At the DFT-PBE level, the (11$\bar{2}$0) surface of rhombohedral Bi (film thickness 4.6 Å) shows an electronic density of states near the Fermi level (within about 0.2 eV) of 0.346 states/eV per atom.
According to BLYP, the (11$\bar{2}$0) surface of TaNbN (space group P3m1, No. 156) (film thickness 4.7 Å) has a theoretical energy band gap of 0.00 eV.
At the PBE+D3 level, the (11$\bar{2}$0) surface of Al$_3$PAs$_2$ (space group P3m1, No. 156) (film thickness 6.0 Å) (remark: doubtful: it includes the strain energy of another functional's geometry) shows a γ$_{surf}$ of 0.98 J/m2.
According to DFT-PBE, the (100) surface of NbP$_2$ (space group C2/m, No. 12) (film thickness 7.7 Å) has a work function Φ of 3.75 eV.
According to MACE-MPA-0+D3(BJ) (machine-learned potential), a neutral Hf vacancy (V$_{\mathrm{Hf}}$) in HfZrO$_4$ (space group Pban, No. 50) (24-atom cell, chemical potentials of the pure elements) has a formation enthalpy of 16.56 eV.
At the PET-OMAD-S (machine-learned potential) level, a neutral P vacancy (V$_{\mathrm{P}}$) in PtPBr (space group P3m1, No. 156) (27-atom cell, chemical potentials of the pure elements) (remark: doubtful: it includes the strain energy of another functional's geometry) shows a formation enthalpy of 2.21 eV.
According to HSE06@PBE, the (101) surface of RbInTe$_2$ (space group I4/mcm, No. 140) (film thickness 5.6 Å) has a theoretical energy band gap of 2.60 eV.
According to DFT (LDA), the (010) surface of Ti$_2$HfCN$_2$ (space group Imm2, No. 44) (film thickness 4.3 Å) (remark: doubtful: it includes the strain energy of another functional's geometry) has a γ$_{surf}$ of 2.00 J/m2.
According to HSE06@PBE, the (010) surface of BGaAlP$_3$ (space group Imm2, No. 44) (film thickness 7.2 Å) has a VBM depth below vacuum of 5.43 eV.
At the PET-MAD-S 1.6 (machine-learned potential) level, Cd3Hg2STe4 (space group Cm) shows a bulk elastic modulus of 40 GPa.
At the HSE06@PBE level, the (11$\bar{2}$0) surface of CdZnTe$_2$ (space group P3m1, No. 156) (film thickness 9.0 Å) shows a VBM depth below vacuum of 5.87 eV.
At the PBE+D3(BJ) level, the (0001) surface of α-quartz SiO$_2$ (film thickness 7.3 Å) shows a conduction band minimum below the vacuum level of 4.78 eV. Measurements on SiO2 (phase not stated) find an electron affinity of 0.9 eV.
According to SevenNet-l3i5 (machine-learned potential), a neutral V vacancy in a sheet of VS2 (36-atom cell, V-rich) has a formation enthalpy of 4.77 eV.
At the HSE06@PBE level, elpasolite Cs$_2$NaInF$_6$ shows a theoretical maximum bandgap in the neighbourhood of the Fermi energy of 7.490 eV and a theoretical HOMO-LUMO gap of 7.490 eV.
At the DFT-PBE level, Sc-site Cd (Cd$_{\mathrm{Sc}}$) (site 2 of 3) in ScYN$_2$ (space group P3m1, No. 156) (1 in every 9 substituted) shows a substitution energy of 5.79 eV.
According to PBE+D3(BJ), C substituting for N in GeSi2N4 (space group I-42d) (1 in 16) has a total spin magnetic moment of the cell of 1 μB and a maximum spin magnetic moment on a single atom of 0.229 μB.
At the DFT (LDA) level, Cl-site Se (Se$_{\mathrm{Cl}}$) in β-CsCl (1 in every 16 substituted) shows a total spin magnetic moment of the cell of 1 μB and a maximum spin magnetic moment on a single atom of 0.939 μB.
At the DFT-PBEsol level, the (100) surface of YNbO$_4$ (space group P2$_1$, No. 4) (film thickness 15.3 Å) shows a theoretical energy band gap of 2.60 eV. When bulk YNbO4 (C2/c) is measured, the optical gap is 4.4 eV (luminescence excitation spectrum).
According to DFT-PBEsol, neutral antisite As on the In sublattice (As$_{\mathrm{In}}$) (next to 1 As and 3 P) in In$_2$Ga$_3$PAs$_4$ (space group Cm, No. 8) (calculated in a cell of 30 atoms) has an average outward movement of the atoms coordinating the defect site of -0.019 angstrom and a displacement d$_{max}$ of the most displaced host atom of 0.051 angstrom.
At the DFT (LDA) level, Sn$_3$PbSe$_2$S$_2$ (space group P4/mmm, No. 123) shows a modulus of rigidity (Hill average) of 33.30 GPa, a VRH Young's modulus of 85.30 GPa, a Poisson's ratio from the Hill-averaged bulk and shear moduli of 0.281, an aggregate compressional wave velocity V$_P$ of 4.069 km s⁻¹, a speed of sound (shear waves, polycrystal) of 2.246 km s⁻¹ and a θ$_D$ from elastic constants of 255.9 K.
At the DFT-PBE level, the (001) surface of Ag (space group Fm-3m) (6.2 Å film) shows an electronic density of states near the Fermi level (within about 0.2 eV) of 0.366 states/eV per atom.
At the PBE+D3(BJ) level, an atomically thin sheet of BiSbI$_6$ (space group R3, No. 146) (thickness of 3 layers) shows a cleavage energy E$_{cl}$ of 0.22 J/m2.
According to DFT (LDA), Hf-site Ti (Ti$_{\mathrm{Hf}}$) (site 2 of 2) in Hf$_3$Zr$_5$N$_8$ (space group P$\bar{6}$m2, No. 187) (11.1% Ti doping) has an electronic density of states near the Fermi level (within about 0.4 eV) of 0.267 states/eV per atom.
At the DFT-r2SCAN level, Na-site Cd (Cd$_{\mathrm{Na}}$) in NaLuS$_2$ (space group R$\bar{3}$m, No. 166) (1 in every 7 substituted) shows a substitution energy of 3.03 eV.